Simulation summary

r2SCAN+rVV10 gives BaCu2O3 [Cmmm] (remark: doubtful: it includes the strain energy of another functional's geometry) an E_form of -1.53 eV/atom.

r2SCAN predicts that Cs2RuBr5Cl [I4mm] has an E_form of -1.37 eV/atom.